DFT-r2SCAN predicts that the (0 1 0) facet of WAlB MAB phase has a WF of 3.37 eV.
DFT-r2SCAN gives the (0 0 1) facet of BaPdGe$_2$ [#59] a WF of 1.63 eV.
DFT-r2SCAN predicts that the (2 1 1) facet of LuNi$_4$P$_2$ [#136] (nonmagnetic calculation) has a WF of 4.34 eV.
DFT-r2SCAN gives the (1 1 0) facet of LiSc$_4$Se$_5$S [#12] a WF of 3.75 eV.
DFT-r2SCAN predicts that the (310) surface of Hf3Al2 [P42/mnm] has a WF of 3.96 eV.
DFT-r2SCAN predicts that the (1 0 3) facet of LaMn$_2$P$_2$ [#139] has a WF of 3.03 eV.
DFT-r2SCAN gives the (21$\bar{3}$0) facet of Ba$_3$Ir [#193] a WF of 2.31 eV.
DFT-r2SCAN gives the (0 0 1) facet of ZrMn$_4$Si$_2$ [#136] a WF of 4.11 eV.
DFT-r2SCAN gives the (001) surface of Sr3Ga4 [Immm] a WF of 2.54 eV.
r2SCAN+rVV10 gives the (01-11) surface of NdPa2O6 [P-3m1] a WF of 2.74 eV.
DFT-r2SCAN predicts that the (10$\bar{1}$1) facet of BaSr$_2$Au$_2$ [#148] has a WF of 2.67 eV.
DFT-r2SCAN gives the (1 0 0) facet of KPd$_2$Pb$_2$ [#12] a WF of 2.26 eV.
DFT-r2SCAN predicts that the (1 0 5) facet of ThCo$_2$B$_2$ [#139] (nonmagnetic calculation) has a WF of 3.19 eV.
DFT-r2SCAN predicts that the (0 1 3) facet of Pr$_3$Cu$_4$Si$_4$ [#71] has a WF of 3.16 eV.
DFT-r2SCAN gives the (10-10) surface of Nb2Fe3Al [P63/mmc] a WF of 4.27 eV.
DFT-r2SCAN predicts that the (010) surface of Ba3ZnIn [Pmc21] has a WF of 2.16 eV.